Simulation summary

Calculations on the [Pt(C2H7NO)(H2O)2]2+ cation in aqueous media (square planar, singlet, ligand bound by 1 alcohol OH and 1 amine N, protonated at coordinated alcohol O; ligand, in any protonation state: ethanolamine) with B3LYP-D4/C-PCM with no outer waters yield a bond distance between the platinum centre and the ligand's amine N atom of 2.025 angstrom, a bond length from Pt to the ligand's alcohol OH of 2.041 Å, a shortest Pt–O(water) distance of 2.049 angstrom and a longest Pt–water bond distance of 2.090 angstrom.